{"compound": "SrGaAlTe4", "space_group": "P4/nbm", "method": "r2SCANh", "calculated bandgap [eV]": 1.75}
{"compound": "intermetallic Nb2Pb", "space_group": "I4/mmm", "method": "HSE", "lowest optical phonon frequency at Γ (imaginary shown as negative) [1/cm]": 139.4}
{"compound": "Co5IrNi2Si4 (cobalt iridium nickel silicide)", "space_group": "I-42m", "method": "GGA-PBEsol", "volume [Å3/atom]": 12.2}
{"compound": "AlSCl", "space_group": "P3m1", "system": "[1-100] axis strained uniaxially by +0.5%", "method": "HSE06+D3", "lowest optical phonon frequency at Γ (imaginary shown as negative) [1/cm]": 80.91}
{"compound": "intermetallic La2PtAl3", "space_group": "R-3m", "system": "under 0.5 GPa", "method": "r²SCAN", "calculated bandgap [eV]": 0.00}
{"compound": "Fe5Ga", "space_group": "C2/m", "system": "+2.4% uniaxial strain along [010]", "method": "PBEsol+SOC", "magnetic moment [μ_B/atom]": 1.90}
{"compound": "Ba4SiGe3O12", "space_group": "P1", "method": "HSE", "volume [Å3/atom]": 17.0}
{"compound": "In2S2Te", "space_group": "Immm", "method": "PET-OMat-S (machine-learned potential)", "K0 [GPa]": 36}